Computed values

- SiC (space group P63mc), wurtzite structure, in tension along [10-10], other stresses relaxed: r2SCAN meta-GGA lateral strain ε_lat normal to the plane containing the load axis and [-12-10] at 1% longitudinal tensile strain -0.1 %, lateral strain ε_lat normal to the plane containing the load axis and [-12-10] at 2.5% longitudinal tensile strain -0.2 %, lateral strain ε_lat normal to the plane containing the load axis and [-12-10] at 5% longitudinal tensile strain -0.4 %, lateral strain ε_lat normal to the plane containing the load axis and [-12-10] at 7.5% longitudinal tensile strain -0.5 %, lateral strain ε_lat normal to the plane containing the load axis and [-12-10] at 10% longitudinal tensile strain -0.7 %, lateral strain ε_lat normal to the plane containing the load axis and [-12-10] at 12.5% longitudinal tensile strain -0.8 %
- cubic CuBe (space group Pm-3m, no. 221), stretched along [110], otherwise unconstrained: r2SCAN meta-GGA (remark: past the first instability in r2SCAN) transverse strain along [001] at 7.5% tensile strain -4.1 %, transverse strain along [001] at 10% tensile strain -5.0 %, transverse strain along [001] at 12.5% tensile strain -5.7 %, transverse strain along [001] at 15% tensile strain -6.3 %, transverse strain along [001] at 17.5% tensile strain -6.7 %, transverse strain along [001] at 20% tensile strain -7.1 %
- hexagonal cobalt (Co) (space group P63/mmc, no. 194), stretched along [10-10], otherwise unconstrained: DFT (PBEsol) (remark: past the first instability in PBEsol) transverse strain along [-12-10] at 12.5% tensile strain -3.0 %, transverse strain along [-12-10] at 15% tensile strain -3.2 %, transverse strain along [-12-10] at 17.5% tensile strain -3.3 %, transverse strain along [-12-10] at 20% tensile strain -3.3 %, transverse strain along [-12-10] at 22.5% tensile strain -3.4 %, transverse strain along [-12-10] at 25% tensile strain -3.4 %
- ruthenium (Ru) (space group P63/mmc, no. 194), ordered alloy with Ca substituting for 1 of 16 Ru atoms, neutral Ru15Ca supercell, space group P-6m2, uniaxial tension along [0001], all other stress components relaxed: r2SCAN meta-GGA (remark: run without spin, though a magnetic state lies lower at the highest stress) transverse strain along [2-1-10] at 1% tensile strain -0.2 %, transverse strain along [2-1-10] at 2.5% tensile strain -0.6 %, transverse strain along [2-1-10] at 5% tensile strain -1.1 %, transverse strain along [2-1-10] at 7.5% tensile strain -1.5 %, transverse strain along [2-1-10] at 10% tensile strain -2.0 %, transverse strain along [2-1-10] at 12.5% tensile strain -2.4 %